{"compound": "GaCl", "space_group": "Pnma, no. 62", "method": "r2SCAN+rVV10", "D_calc [g/cm^3]": 3.68, "E_coh [eV per atom]": 2.96}
{"compound": "TlPrHgTe3", "space_group": "R3m", "method": "r2SCAN+rVV10", "remark": "4f levels left out", "calculated minimum direct band gap [eV]": 0.93}
{"compound": "SrSi2-type BaSi2", "expt.": "BaSi2 (orthorhombic, BaSi2 type, Pnma): band gap 1.3 eV (300 K, indirect; one of two listed values)", "method": "HSE06", "calculated VBM–CBM gap [eV]": 0.37}
{"compound": "vacancy-ordered double perovskite Cs2ZrBr6", "space_group": "Fm-3m, no. 225", "method": "r2SCAN+rVV10", "energy change ΔE on giving off solid Br [eV per atom]": 2.24, "mass of bromine liberated in step 1 relative to initial sample mass [%]": 28.7}
{"compound": "K4GaF5", "space_group": "P1, no. 1", "method": "r2SCAN+rVV10", "E_f [eV per atom]": -2.71}
{"compound": "SrN", "space_group": "C2/m", "system": "no spin", "method": "r2SCAN+rVV10", "mean atomic volume [Å³ per atom]": 21.1}
{"compound": "ScRh2Be", "space_group": "P4/mmm, no. 123", "method": "r²SCAN", "D_calc [g/cm^3]": 7.95, "energy above the convex hull of competing phases [meV/atom]": 77, "E_coh [eV per atom]": 5.45, "density of states at the Fermi level [per eV per atom]": 0.30}
{"compound": "In2Te3", "space_group": "P21/c, no. 14", "method": "r2SCAN+rVV10", "total magnetic moment per atom [μB per atom]": 0.00}